With r²SCAN, we obtain for the (C(O)–Mg(Ga)) defect complex in beta-gallium sesquioxide (ground-state configuration in each charge state) (remark: the supercell may bias an open shell's anisotropy; not checked against measurements) a lowest eigenvalue of the elastic dipole tensor in charge state 0 (positive for lattice expansion) of -0.5 eV, a P_2 (q = 0), elastic dipole tensor eigenvalue with P_1 ≤ P_2 ≤ P_3 (positive for expansion) of 10.1 eV and a largest eigenvalue of the defect force-dipole tensor at charge 0 (positive when the defect expands the lattice) of 12.7 eV.